Calculations on ordered BaSe0.25Te0.75 (Pmmm) with LDA yield a formation energy of -1.84 eV/atom.